Simulation summary

hydroxylated α-cristobalite SiO2(101) (single silanols, 4.9 OH/nm²), gain peak (mostly the antisymmetric C-H stretch of CH3 bonded to C) in the infrared difference spectrum (after less before, reacting groups only, field normal to the surface, 20 cm-1 line width) of the step O-H* + Hf(OiPr)4 → O-Hf(OiPr)3* + iPrOH, in-plane cell area of 1.6 nm²
functional: r²SCAN+rVV10
remark: not checked against measurements; the product may have lower forms
infrared intensity per cell of a single line as high as the gain peak: 52 km/mol

saturated AlN(10-10) with one Al–OH bond per topmost Al and one N–H bond per topmost N, gain peak (mostly the N-H stretch of weakly hydrogen-bonded NH bonded to three Al; the lower in wavenumber of 2 such) in the infrared difference spectrum (after less before, reacting groups only, field normal to the surface, 20 cm-1 line width) of the step O-H* + MoO2Cl2 → O-MoO2Cl* + HCl, in-plane cell area of 0.9 nm²
functional: r²SCAN+rVV10
remark: not checked against measurements; the product may have lower forms
infrared intensity per cell of a single line as high as the gain peak: 4.0 km/mol

pristine W(110), gain peak (mostly the antisymmetric deformation of CH3 bonded to N) in the infrared difference spectrum (after less before, reacting groups only, field normal to the surface, 20 cm-1 line width) of the step SiMe3(NMe2) → SiMe3* + NMe2*, in-plane cell area of 1.1 nm²
functional: r²SCAN+rVV10
remark: not checked against measurements; the product may have lower forms
infrared intensity per cell of a single line as high as the gain peak: 7.0 km/mol

pristine Si(100) in the p(2×2) asymmetric-dimer structure, gain peak (mostly the antisymmetric N-C stretch of CH3 bonded to N; the lower in wavenumber of 2 such) in the infrared difference spectrum (after less before, reacting groups only, field normal to the surface, 20 cm-1 line width) of the step HfCp(NMe2)3 → Hf(C5H5)(NMe2)2* + NMe2*, in-plane cell area of 1.2 nm²
functional: r²SCAN+rVV10
remark: not checked against measurements; the product may have lower forms
infrared intensity per cell of a single line as high as the gain peak: 11 km/mol

pristine Ru(0001), gain peak (mostly the antisymmetric C-H stretch of CH3 bonded to C) in the infrared difference spectrum (after less before, reacting groups only, field normal to the surface, 20 cm-1 line width) of the step AlMe2(OiPr) → AlMe(OiPr)* + Me*, in-plane cell area of 1.0 nm²
functional: r²SCAN+rVV10
remark: not checked against measurements; the product may have lower forms
infrared intensity per cell of a single line as high as the gain peak: 2.7 km/mol

pristine Ir(111), gain peak (mostly the umbrella of CH3 bonded to Ga) in the infrared difference spectrum (after less before, reacting groups only, field normal to the surface, 20 cm-1 line width) of the step GaMe3 → GaMe2* + Me*, in-plane cell area of 1.0 nm²
functional: r²SCAN+rVV10
remark: not checked against measurements; the product may have lower forms
infrared intensity per cell of a single line as high as the gain peak: 6.1 km/mol

pristine Ge(100) in the p(2×2) asymmetric-dimer structure, gain peak (mostly the rock of CH3 bonded to N; the higher in wavenumber of 2 such) in the infrared difference spectrum (after less before, reacting groups only, field normal to the surface, 20 cm-1 line width) of the step Hf(NMe2)4 → Hf(NMe2)3* + NMe2*, in-plane cell area of 1.3 nm²
functional: r²SCAN+rVV10
remark: not checked against measurements; the product may have lower forms
infrared intensity per cell of a single line as high as the gain peak: 14 km/mol

clean InAs(110), gain peak (mostly the antisymmetric N-C stretch of CH3 bonded to N) in the infrared difference spectrum (after less before, reacting groups only, field normal to the surface, 20 cm-1 line width) of the step SiMe3(NMe2) → SiMe3* + NMe2*, in-plane cell area of 1.6 nm²
functional: r²SCAN+rVV10
remark: not checked against measurements; the product may have lower forms
infrared intensity per cell of a single line as high as the gain peak: 1.3 km/mol

hydroxylated α-Al2O3(0001) with a bridging OH density of 15.3 nm⁻², gain peak (mostly the O-H stretch of hydrogen-bonded OH bonded to two Al and Ru; the higher in wavenumber of 2 such) in the infrared difference spectrum (after less before, reacting groups only, field normal to the surface, 20 cm-1 line width) of the step O-H* + RuCp2 → O-Ru(C5H5)* + CpH, in-plane cell area of 1.4 nm²
functional: r²SCAN+rVV10
remark: not checked against measurements; the product may have lower forms
infrared intensity per cell of a single line as high as the gain peak: 6.5 km/mol

hydroxylated monoclinic HfO2(-111), with 2.3 terminal OH and 2.3 bridging OH per nm², gain peak (mostly the O-H stretch of OH bonded to Mo) in the infrared difference spectrum (after less before, reacting groups only, field normal to the surface, 20 cm-1 line width) of the step O-MoO2Cl* + H2O → O-MoO2(OH)* + HCl (earlier: MoO2Cl2 binds at O-H and loses Cl as HCl), 1.3 nm² cell
functional: r²SCAN+rVV10
remark: not checked against measurements; the product may have lower forms
infrared intensity per cell of a single line as high as the gain peak: 120 km/mol

pristine Ag(111), gain peak (mostly the symmetric C-H stretch of CH3 bonded to N) in the infrared difference spectrum (after less before, reacting groups only, field normal to the surface, 20 cm-1 line width) of the step SiMe3(NMe2) → SiMe3* + NMe2*, in-plane cell area of 1.2 nm²
functional: r²SCAN+rVV10
remark: not checked against measurements; the product may have lower forms
infrared intensity per cell of a single line as high as the gain peak: 38 km/mol

β-Si3N4(0001) with 6.0 NH2 and 6.0 NH per nm², gain peak (mostly the scissor of NH2 bonded to Si) in the infrared difference spectrum (after less before, reacting groups only, field normal to the surface, 20 cm-1 line width) of the step Ru(chd)(CO)3 → Ru(chd)(CO)2* + CO (chd = 1,3-cyclohexadiene), 1.5 nm² cell
functional: r²SCAN+rVV10
remark: not checked against measurements; the product may have lower forms
infrared intensity per cell of a single line as high as the gain peak: 21 km/mol

bare Al(111), gain peak (mostly the antisymmetric deformation of CH3 bonded to N; the lower in wavenumber of 2 such) in the infrared difference spectrum (after less before, reacting groups only, field normal to the surface, 20 cm-1 line width) of the step SiMe3(NMe2) → SiMe3* + NMe2*, 1.1 nm² cell
functional: r²SCAN+rVV10
remark: not checked against measurements; the product may have lower forms
infrared intensity per cell of a single line as high as the gain peak: 2.6 km/mol

clean Si0.25Ge0.75(001) with the 2×1 reconstruction, gain peak (mostly the scissor of PH2 bonded to Si) in the infrared difference spectrum (after less before, reacting groups only, field normal to the surface, 20 cm-1 line width) of the step PH3(g) → PH2* + H* (at the two atoms of one dimer (bare Si and bare Si)), in-plane cell area of 2.5 nm²
functional: r²SCAN+rVV10
remark: not checked against measurements; the product may have lower forms
infrared intensity per cell of a single line as high as the gain peak: 2.9 km/mol